Simulation summary

Formula & Space group & Theory & Effective mass of electrons [m_e] \\
\hline
CH$_3$N$_3$O$_2$S & P$\bar{1}$, No. 2 & TM & 5.00 \\